| formula | symmetry | system | functional | remark | result |
|---|---|---|---|---|---|
| SnFe2 | No. 164 | - | PET-OMat-S (machine-learned potential) | - | G_VRH 31.65 GPa; VRH Young's modulus 85.06 GPa; C11 152.2 GPa; C12 57.46 GPa; C13 52.77 GPa; C33 189.1 GPa |
| YMn2PbSi | I4mm | on the lattice of YMn2GeSi | DFT-r2SCAN | - | mean density of states in a window of roughly ±0.2 eV centred on E_F 0.506 states/eV per atom; spin polarisation of the electronic states near the Fermi level -39.38 %; max. atomic spin moment m_s 2.376 μB |
| V2Ti3N4 | No. 12 | at 4 GPa | DFT-HSE06 | - | mean density of states in a window of roughly ±0.2 eV centred on E_F 0.161 states/eV per atom |
| NiPt4Fe4 | No. 139 | at 4 GPa | DFT-HSE06 | - | calculated band gap 0.0 eV |
| ZrSr2O2Te2 | No. 139 | - | DFT-PBEsol | - | isotropic aggregate V_S 2.708 km/s; Debye temperature from elastic wave velocities 316.9 K |
| C2N2Te | Cmce | at 3 GPa | HLE16 | - | electron effective mass m* 1.15 m_0 |
| VCuCs2O4 | No. 36 | - | PBE+U | - | max. atomic spin moment m_s 0.000 μB |
| HgPb4Te5 | No. 12 | - | GFN1-xTB (tight binding) | - | softest optical mode frequency at q = 0 (negative if unstable) 54.93 cm^-1 |
| BaSi7P10 | No. 1 | (001) in-plane biaxial strain of +1.6%, no out-of-plane cell relaxation | DFT-HSE06 | - | ⟨d_NN⟩ 2.300 Å; distance from phosphorus to the closest atom in its first coordination shell 2.193 Å; largest P–ligand distance in the first coordination shell 2.326 Å |
| Ir3FeHf2 | No. 65 | - | DFT-HSE06 | - | mean density of states in a window of roughly ±0.2 eV centred on E_F 0.315 states/eV per atom; spin polarisation of the electronic states near the Fermi level -30.92 %; max. atomic spin moment m_s 3.176 μB |
| SnPt2 | No. 194 | - | DFT-HSE06 | - | ΔE_f -0.5 eV/atom |
| Al5RhTa | No. 123 | - | DFT-PBEsol | - | softest optical mode frequency at q = 0 (negative if unstable) 122.3 cm^-1 |
| CuInSe | No. 166 | - | MACE-MPA-0 (machine-learned potential) | without LO-TO splitting | highest-frequency Γ mode without LO–TO splitting 299 cm^-1 |
| Co8W2NbTa | No. 156 | - | PET-OMat-S (machine-learned potential) | - | G_VRH 98.98 GPa; VRH Young's modulus 258.6 GPa; C11 387.3 GPa; C12 148.7 GPa; C13 141.5 GPa; C33 363.8 GPa |
| CuLi3Cl4 | No. 160 | - | r2SCAN-L | - | cell volume per atom 20 A^3/atom |
| ZnMgPb2S4 | No. 25 | - | MS2 | - | calculated smallest valence-to-conduction band gap at the same k-point 1.379 eV |
| hexagonal PdTe | - | - | DFT-r2SCAN | - | mean density of states in a window of roughly ±0.2 eV centred on E_F 0.517 states/eV per atom; avg. Fermi velocity v_F 5.780 10⁵ m/s; G_VRH 19.20 GPa; VRH Young's modulus 54.29 GPa; C11 137.6 GPa; C12 104.9 GPa |
| Sc2Ge2O7 | No. 12 | at the lattice parameters of Sc2Si2O7 | DFT-PBEsol | - | electron effective mass m* 0.54 m_0 |
| Al6Sn4TiHf | No. 121 | - | PET-MAD-S 1.6 (machine-learned potential) | - | C44 50.39 GPa; Hill-averaged Poisson ratio 0.243; longitudinal acoustic velocity (polycrystalline average) 4.958 km/s; isotropic aggregate V_S 2.889 km/s; Debye temperature from elastic wave velocities 352.6 K |
| SnAsS3 | No. 12 | - | r2SCAN+rVV10 | - | calculated band gap 1.3 eV |
| Ga3LuC3 | No. 9 | - | DFT-PBEsol | - | hole effective mass m_h* harmonically averaged over directions 1.122 m_0 |
| Cu2Fe4Ti5Ta | No. 139 | - | EAM (force field) | - | C44 90.39 GPa; Hill-averaged Poisson ratio 0.340; longitudinal acoustic velocity (polycrystalline average) 5.221 km/s; isotropic aggregate V_S 2.569 km/s; Debye temperature from elastic wave velocities 354.7 K |
| Zr5Co | Cmmm | - | DFT (LDA) | - | mean density of states in a window of roughly ±0.2 eV centred on E_F 1.354 states/eV per atom |
| Sn3Pd2 | No. 194 | ε_biax = -3% in the (10-10) plane | SevenNet-l3i5 (machine-learned potential) | - | E_strain 8.571 meV per atom; average in-plane stress (σ_xx + σ_yy)/2 (tensile > 0) -1.999 GPa |
| Li4PtO4 | I4/m | - | DFT-r2SCAN | - | ΔE_f -1.5 eV/atom |
| HgPbSSe | No. 8 | - | PBEsol0 | - | calculated smallest valence-to-conduction band gap at the same k-point 1.989 eV |
| PbInIO6 | No. 149 | - | DFT-HSE06 | - | ΔE_f -0.9 eV/atom |
| PtRb2C6N6 | No. 162 | - | DFT-PBEsol | - | cell volume per atom 23 A^3/atom |
| Si2CGe | No. 35 | under uniaxial strain of +3% in the [001] direction, other dimensions fixed | DFT-r2SCAN | - | ⟨d_NN⟩ 2.080 Å; distance from carbon to the closest atom in its first coordination shell 1.951 Å; largest C–ligand distance in the first coordination shell 2.087 Å |
| ordered WSe1.6Te0.4 | No. 156 | at the lattice parameters of Pt5Se8Te2 | DFT-HSE06 | - | calculated band gap 0.0 eV |
| CaH2S2 | No. 164 | - | rVV10 | - | bulk modulus K 21 GPa |
| MoNb3N4 | No. 187 | ε_biax = +1.5% in the (0001) plane | CHGNet 0.3.0 (machine-learned potential) | - | cell volume per atom 11 A^3/atom |